Computed values

crystal  space group  system  theory  remark  result
Si  -  S_Si–Fᵢ pair, charge 0, spin 1/2, about Cs symmetry, nucleus: Si with 4 Si at 2.36 to 2.37 Å, 5.88 Å from the atom with the most spin, mean of 2 alike  HSE06  probably depends on the cell's size; sensitive to the k-mesh; the isotropic part lacks core polarization  ²⁹Si A-tensor principal component of least magnitude -22.1 MHz; intermediate-magnitude principal value of the ²⁹Si hyperfine tensor -22.2 MHz; largest-magnitude principal value of the ²⁹Si hyperfine tensor -23.1 MHz
clean monoclinic ZrO₂(1̄11) surface  -  C atom (in C4H9S; bonded to 2 H, C and S) of reacted BuSH (split into C4H9S (on Zr) and H (on O)), surface coverage 0.75 nm⁻²  HSE06 ΔSCF on r2SCAN+rVV10 geometries  its lab check passed, but had no case like this; other products may be lower  C 1s BE (vs. E_vac of the adsorbate-free surface, one-point calibration to experiment) 289.97 eV
In₂O₃ in the amorphous state  -  In atom (bonded to 5 O; to 6 O without the defect; 2.66 Å from the defect) at an O vacancy (charge 0; the missing O was bonded to 4 In; nearest metals In at 1.7 Å, In at 2.0 Å, In at 2.3 Å, In at 2.7 Å and In at 3.4 Å)  r²SCAN  not checked against measurements; a learned potential made the glass; with the core hole its sign may differ  initial-state chemical shift of the In 1s binding energy from its mean in the defect-free film 0.27 eV; initial-state contribution to the In 1s binding energy shift, referenced to the same atom with no defect present 0.03 eV
ZrN  Fm3̄m  under [110] uniaxial compressive stress  r²SCAN  -  change in volume when compressed to 12% strain -6.1 %; change in volume when compressed to 14% strain -7.2 %; change in volume when compressed to 16% strain -8.3 %; change in volume when compressed to 18% strain -9.2 %; change in volume when compressed to 20% strain -10.4 %
wurtzite AlN with Zn on 16.7% of the cation sites and Si on 16.7% of the cation sites  -  (0001) film at -2% biaxial strain, one quasi-random Al32Zn8Si8N48 cell, uniform polarization reversal through the layered hexagonal structure  HSE06 on r2SCAN+rVV10 geometries  not checked against measurements  polarization switching barrier 632.7 meV per formula unit
an O vacancy with added N near the interface of amorphous Al2O3 on amorphous InGaZnO4  -  1.5 Å into the amorphous InGaZnO4 from interface 1  TASK  one site in one model; a metastable level in HSE06; the defect moves or rebonds away from this site; a nearby site is lower; a lower state of another sort isn't counted; includes a wider rearrangement of the stack; the same calculation in HSE06 missed its lab check  Fermi level above the amorphous InGaZnO₄ VBM at which charge states +4 and +3 have equal formation energy 1.08 eV
Ni interstitial in a-GeO₂  -  charge -1, Fermi level at the gap centre, ⟨lowest-energy site⟩ averaged over the simulation cells  HSE06 on r2SCAN geometries  not checked against measurements; a learned potential made the glass; charge or spin leaves the guest in some cells; an electronic state is unsure  dissolution energy with respect to a free Ni atom -0.46 eV
P42/nmc-phase Hf₀.₂₅Zr₀.₇₅O₂ whose cation sites are 3.12% Mg and whose O sites are 1.56% vacant, the vacancies compensating the dopant  -  no applied stress, one SQS realization with cell contents Zr₂₄Hf₇MgO₆₃  r2SCAN+rVV10  not checked against measurements  Hill bulk modulus, BH 183 GPa; Hill average of the shear modulus, μH 65 GPa
gaseous GaMe(SH)  -  name: methyl(sulfanyl)gallium  binary-encounter-Bethe (BEB) theory on Hartree-Fock orbitals with an ωB97M-V threshold  this method missed its lab check  maximum total EI cross section 10.3 Å²
the gas-phase ligand exchange InF3 + In(CH3)3 → In(CH3)F2 + In(CH3)2F  -  -  r2SCAN-D4//ωB97X-D3(BJ)  not checked against measurements  enthalpy of reaction at 298 K -90.7 kJ/mol
Ga interstitial in a-LaAlO₃  -  for q = +1, averaged over cells with only the lowest-energy site of each counted  r²SCAN  this method missed its lab check; a learned potential made the glass  distance from Ga to its nearest neighbor 1.93 Å
N on C's site with added H near the interface of nitrided SiO2 on the polar faces of 4H-SiC  -  3.8 Å into the 4H-SiC from interface 1, the Si face, (0001), of 4H-SiC against nitrided SiO2  r²SCAN  one site in one model; its depth differs with its charge; not checked against measurements  Eb (positive = bound) vs. H_i at 4.9 Å depth in 4H-SiC, EF = E_VBM of 4H-SiC -0.29 eV